First-principles data

B3LYP-D4/C-PCM gives the fifth intermediate in the aqueous cleavage of the Si-O bond of Si(NH2)(OH)2-OSiH3 (a cluster model of silicon oxynitride) by H3PO4 with H3O⁺ (3 further explicit waters, etchant at 1 mol/L, its parts already together, associative path; at this point: adduct) a Si(central)–O(leaving) bond length of 1.933 Å. B3LYP-D4/C-PCM predicts that the first transition state in the aqueous cleavage of the Si-O bond of SiF3-OAl(OH)2(H2O) (a cluster model of a silicate of Al) by F⁻ (3 further explicit waters, etchant at 1 mol/L, associative path; at this point: Si-F forms) has a Si(central)–O(leaving) bond length of 1.576 Å, a magnitude of the unstable-mode frequency of 144 cm-1, a r(Si–F, forming) of 2.323 Å and an angle between the incoming and leaving groups at the reaction center of 85 degrees. ωB97X-D3(BJ) predicts that the gas-phase protolysis Si(CH3)3(N(CH3)2) + CH3C(O)OH → Si(CH3)3(OC(CH3)(O)) + HN(CH3)2 has a Si-O distance (new bond, first product) of 1.71 Å, a Mayer bond order between the newly bonded Si and O atoms in the first product of 1.00, a partial atomic charge (Hirshfeld) on Si in product 1 of 0.45 e, a distance between the newly bonded H and N atoms in the second product of 1.01 Å and a H-N Mayer BO (bond formed, product 2) of 0.98. B3LYP-D4/C-PCM predicts that the third intermediate in the aqueous cleavage of the Si-O bond of SiF3-OAl(OH)3⁻ (a cluster model of a silicate of Al) by H3PO4 (3 further explicit waters, etchant at 1 mol/L, associative path; at this point: adduct) has a Si(central)–O(leaving) bond length of 1.836 Å. B3LYP-D4/C-PCM gives the second transition state in the aqueous cleavage of the Si-O bond of Si(CH3)2(OH)-OSiH3 (a cluster model of a low-k organosilicate) by OH⁻ with N(CH3)4⁺ (3 further explicit waters, etchant at 1 mol/L, its parts already together, associative path; at this point: Si-O breaks) a Si(central)–O(leaving) bond length of 2.285 Å and a magnitude of the unstable-mode frequency of 147 cm-1. B3LYP-D4/C-PCM gives the second transition state in the aqueous cleavage of the Si-O bond of SiF3-OTi(OH)3 (a cluster model of a silicate of Ti) by OH⁻ (3 further explicit waters, etchant at 1 mol/L, associative path; at this point: Si-O forms) a Si(central)–O(leaving) bond length of 1.691 Å, a magnitude of the unstable-mode frequency of 58 cm-1, a r(Si–O, forming) of 2.959 Å and an angle between the incoming and leaving groups at the reaction center of 83 degrees. B3LYP-D4/C-PCM predicts that the second transition state in the aqueous cleavage of the Si-O bond of Si(OH)F2-OH by HF2⁻ with NH4⁺ (3 further explicit waters, etchant at 1 mol/L, its parts already together, associative path; at this point: H transfer) has a Si(central)–O(leaving) bond length of 1.704 Å and a magnitude of the unstable-mode frequency of 417 cm-1. ωB97X-D3(BJ) predicts that the gas-phase formation of CH$_3$OSi(OCH$_3$)(PH$_2$)OCH$_3$ and CH$_3$OH from Si(OCH$_3$)$_4$ and PH$_3$ by protonolysis has a Si–O bond distance (reacting bond, first reactant) of 1.63 Å, a MBO of the reacting Si–O bond in reactant 1 of 1.21, a Hirshfeld charge q_Si in reactant 1 of 0.55 e, a length of the reacting H–P bond in the second reactant of 1.42 Å and a Mayer bond index for the H-P bond that reacts in the second reactant of 0.98. B3LYP-D4/C-PCM predicts that the first transition state in the aqueous cleavage of the Si-O bond of Si(CH2OH)(OH)2-OSiH3 (a cluster model of a low-k film or a silane's monolayer) by HF with H3O⁺ (3 further explicit waters, etchant at 1 mol/L, its parts already together, associative path; at this point: Si-F forms and H transfer) has a Si(central)–O(leaving) bond length of 1.672 Å, a magnitude of the unstable-mode frequency of 150 cm-1, a r(Si–F, forming) of 2.207 Å and an angle between the incoming and leaving groups at the reaction center of 179 degrees. B3LYP-D4/C-PCM gives the second intermediate in the aqueous cleavage of the Si-O bond of Si(OH)3-OH by HF (6 further explicit waters, etchant at 1 mol/L, associative path; at this point: adduct) a Si(central)–O(leaving) bond length of 1.839 Å, a length of the new Si-F bond of 1.714 Å and an angle between the newly formed bond and the leaving-group bond of 178 degrees. ωB97X-D3(BJ) predicts that the gas-phase TS for protolytic formation of SiF$_2$(OCH$_3$)$_2$ from SiF(OCH$_3$)$_3$ and HF with release of CH$_3$OH (singlet path) has a distance between the Si and O atoms of the bond being broken of 1.77 Å, a Mayer bond order of the breaking Si–O bond of 0.80, a distance between the H and F atoms of the bond being broken of 1.25 Å, a Mayer bond order of the breaking H–F bond of 0.36, a length of the developing silicon–fluorine bond of 2.06 Å and a Mayer bond order of the developing silicon–fluorine bond of 0.46. B3LYP-D4/C-PCM gives the third transition state in the aqueous cleavage of the Si-O bond of Si(OH)F2-OSi(OH)3 (a cluster model of SiO2) by HF with H3PO4 (3 further explicit waters, etchant at 1 mol/L, its parts already together, associative path; at this point: Si-O breaks) a Si(central)–O(leaving) bond length of 2.190 Å and a magnitude of the unstable-mode frequency of 124 cm-1. B3LYP-D4/C-PCM predicts that the intermediate in the aqueous cleavage of the Si-O bond of Si(CH2CH2CF3)(CH3)2-OSiH3 (a cluster model of a silylated oxide or low-k film) by F⁻ (3 further explicit waters, etchant at 1 mol/L, associative path; at this point: adduct) has a Si(central)–O(leaving) bond length of 1.825 Å, a length of the new Si-F bond of 1.950 Å and an angle between the newly formed bond and the leaving-group bond of 173 degrees. B3LYP-D4/C-PCM predicts that TS1 (SiH(GeH$_3$)$_2$-OH + HF, Si–O cleavage, SiGe cluster model, aq.) (3 further explicit waters, etchant at 1 mol/L, associative path; at this point: Si-F forms and 2 H transfers) has a Si(central)–O(leaving) bond length of 1.777 Å, a magnitude of the unstable-mode frequency of 544 cm-1, a r(Si–F, forming) of 2.000 Å and an angle between the incoming and leaving groups at the reaction center of 171 degrees. B3LYP-D4/C-PCM gives the first transition state in the aqueous cleavage of the Si-O bond of Si(OSiH3)3-OH (a cluster model of SiO2) by water (helped by NH4⁺) (3 further explicit waters, etchant at 1 mol/L, associative path; at this point: Si-O forms and 2 H transfers) a Si(central)–O(leaving) bond length of 1.693 Å, a magnitude of the unstable-mode frequency of 347 cm-1, a r(Si–O, forming) of 1.824 Å and an angle between the incoming and leaving groups at the reaction center of 86 degrees. ωB97X-D3(BJ) gives the gas-phase TS for protolytic formation of Si(OCH$_2$CH$_3$)(OCH$_3$)$_3$ from Si(OCH$_3$)$_4$ and CH$_3$CH$_2$OH with release of CH$_3$OH (singlet path) a distance between the Si and O atoms of the bond being broken of 1.87 Å, a Mayer bond order of the breaking Si–O bond of 0.75, a distance between the H and O atoms of the bond being broken of 1.13 Å, a Mayer bond order of the breaking H–O bond of 0.56, a length of the developing silicon–oxygen bond of 1.84 Å and a Mayer bond order of the developing silicon–oxygen bond of 0.72. B3LYP-D4/C-PCM predicts that the second transition state in the aqueous cleavage of the Si-O bond of Si(NH2)3-OSiH3 (a cluster model of silicon oxynitride) by HO2⁻ (keeping its O-O bond) (3 further explicit waters, etchant at 1 mol/L, associative path; at this point: H transfer) has a Si(central)–O(leaving) bond length of 1.815 Å and a magnitude of the unstable-mode frequency of 939 cm-1. B3LYP-D4/C-PCM predicts that transition state 3 for the F⁻-mediated scission of the Si–O bond in Si(OSiH$_3$)F$_2$–OSiH$_3$ (model cluster for SiO$_2$) in water (2 further explicit waters, etchant at 1 mol/L, associative path; at this point: 2 H transfers) has a Si(central)–O(leaving) bond length of 1.846 Å and a magnitude of the unstable-mode frequency of 673 cm-1. B3LYP-D4/C-PCM predicts that the first transition state in the aqueous cleavage of the Si-O bond of SiF3-OTi(OH)3 (a cluster model of a silicate of Ti) by water (helped by H3PO4) (3 further explicit waters, etchant at 1 mol/L, associative path; at this point: Si-O forms) has a Si(central)–O(leaving) bond length of 1.592 Å, a magnitude of the unstable-mode frequency of 174 cm-1, a r(Si–O, forming) of 2.218 Å and an angle between the incoming and leaving groups at the reaction center of 87 degrees. ωB97X-D3(BJ) gives the gas-phase protolysis Si(CH3)3(N(CH3)2) + CH3C(O)OH → Si(CH3)2(N(CH3)2)(OC(CH3)(O)) + CH4 a Si-O distance (new bond, first product) of 1.72 Å, a Mayer bond order between the newly bonded Si and O atoms in the first product of 1.01, a partial atomic charge (Hirshfeld) on Si in product 1 of 0.46 e, a distance between the newly bonded H and C atoms in the second product of 1.10 Å and a H-C Mayer BO (bond formed, product 2) of 1.00. B3LYP-D4/C-PCM gives the first transition state in the aqueous cleavage of the Si-O bond of Si(OH)3-OB(OH)3⁻ (a cluster model of borosilicate glass) by F⁻ with NH4⁺ (3 further explicit waters, etchant at 1 mol/L, its parts already together, associative path; at this point: Si-F forms) a Si(central)–O(leaving) bond length of 1.622 Å, a magnitude of the unstable-mode frequency of 152 cm-1, a r(Si–F, forming) of 2.085 Å and an angle between the incoming and leaving groups at the reaction center of 87 degrees. B3LYP-D4/C-PCM predicts that the first transition state in the aqueous cleavage of the Si-O bond of Si(CH3)F2-OSiH3 (a cluster model of a low-k organosilicate) by H3PO4 (3 further explicit waters, etchant at 1 mol/L, associative path; at this point: Si-O forms) has a Si(central)–O(leaving) bond length of 1.643 Å, a magnitude of the unstable-mode frequency of 111 cm-1, a r(Si–O, forming) of 2.233 Å and an angle between the incoming and leaving groups at the reaction center of 85 degrees. B3LYP-D4/C-PCM predicts that the intermediate in the aqueous cleavage of the Si-O bond of SiF-O at a corner of the prism Si6O9, on the edge between its two triangles, whose other corners bear H (a cluster model of SiO2) by HF with H3O⁺ (3 further explicit waters, etchant at 1 mol/L, its parts already together, associative path; at this point: adduct) has a Si(central)–O(leaving) bond length of 1.658 Å. B3LYP-D4/C-PCM gives the third intermediate in the aqueous cleavage of the Si-O bond of SiF-O at a corner of the prism Si6O9, on the edge between its two triangles, whose other corners bear H (a cluster model of SiO2) by water (3 further explicit waters, in pure water, associative path; at this point: adduct) a Si(central)–O(leaving) bond length of 2.006 Å. B3LYP-D4/C-PCM predicts that the first transition state in the aqueous cleavage of the Si-O bond of Si(OSiH3)2(O⁻)-OSiH3 (a cluster model of SiO2 in an alkali) by HF with H3O⁺ (3 further explicit waters, etchant at 1 mol/L, its parts already together, associative path; at this point: Si-F forms and H transfer) has a Si(central)–O(leaving) bond length of 1.633 Å, a magnitude of the unstable-mode frequency of 151 cm-1, a r(Si–F, forming) of 2.215 Å and an angle between the incoming and leaving groups at the reaction center of 81 degrees. B3LYP-D4/C-PCM predicts that the second intermediate in the aqueous cleavage of the Si-O bond of Si(OH)2F-OH by HF2⁻ with NH4⁺ (3 further explicit waters, etchant at 1 mol/L, its parts already together, associative path; at this point: adduct) has a Si(central)–O(leaving) bond length of 1.828 Å. ωB97X-D3(BJ) gives an intermediate of the gas-phase ligand exchange Ni(acac)2 + SiH3N(CH3)2 → Ni(N(CH3)2)(acac) + SiH3OC(CH3)(CHC(CH3)(O)) (triplet, with both the old and the new bonds; acac: acetylacetonate) a distance between the Si and O atoms that become bonded in the reaction of 1.86 Å and a Mayer bond order (MBO) of the Si–O bond created during the reaction of 1.06. B3LYP-D4/C-PCM predicts that the fourth transition state in the aqueous cleavage of the Si-O bond of Si(OSi(OH)3)F2-OSi(OH)3 (a cluster model of SiO2) by water (helped by H3PO4) (3 further explicit waters, etchant at 1 mol/L, associative path; at this point: Si-O breaks) has a Si(central)–O(leaving) bond length of 2.239 Å and a magnitude of the unstable-mode frequency of 144 cm-1. B3LYP-D4/C-PCM predicts that the intermediate in the aqueous cleavage of the Si-O bond of Si(CH2Cl)(CH3)2-OSiH3 (a cluster model of a silylated oxide or low-k film) by HF2⁻ (3 further explicit waters, etchant at 1 mol/L, associative path; at this point: adduct) has a Si(central)–O(leaving) bond length of 1.781 Å, a length of the new Si-F bond of 2.007 Å and an angle between the newly formed bond and the leaving-group bond of 175 degrees. ωB97X-D3(BJ) gives the transition state of the gas-phase ligand exchange Hf(CH3O)4 + SiH2Cl2 → Hf(CH3O)3Cl + SiH2ClOCH3 (singlet path, step 2 of 2) a distance between the Si and O atoms that become bonded in the reaction of 1.81 Å and a Mayer bond order (MBO) of the Si–O bond created during the reaction of 0.69. B3LYP-D4/C-PCM gives the first intermediate in the aqueous cleavage of the Si-O bond of Si-OH at a corner of the cage Si4O6, whose other corners bear H (a cluster model of SiO2) by OH⁻ (3 further explicit waters, etchant at 1 mol/L, associative path; at this point: adduct) a Si(central)–O(leaving) bond length of 1.735 Å. B3LYP-D4/C-PCM predicts that the second transition state in the aqueous cleavage of the Si-O bond of Si(OH)F2-OSiH3 (a cluster model of SiO2) by acid hydrolysis with H3O⁺ (4 further explicit waters, etchant at 1 mol/L, associative path; at this point: H transfer) has a Si(central)–O(leaving) bond length of 1.645 Å and a magnitude of the unstable-mode frequency of 296 cm-1.